Computed values

Cd4SSeTe2 [Pm], at 0.5 GPa by PBE+D3 → mean electron effective mass 0.06 electron masses